wurtzite AlN, pair made of Al-site Ti and a H interstitial, charge -2, spin 1, about Cs symmetry, nucleus: Ti with 1 H at 1.76 Å and 4 N at 2.11 to 2.19 Å, part of the defect and with the most spin
functional: DFT-HSE06
remark: transition-metal guests' couplings missed their lab check; much of the isotropic part may be the PAW potential's error; the orbital term is left out, and may be large
principal value of A(⁴⁷Ti) with the smallest magnitude: 27.9 MHz
⁴⁷Ti hyperfine matrix eigenvalue with the second-largest absolute value: 31.5 MHz
⁴⁷Ti principal hyperfine coupling constant (largest in magnitude): 33.1 MHz
core-polarization contribution to the ⁴⁷Ti isotropic hyperfine coupling: 44.5 MHz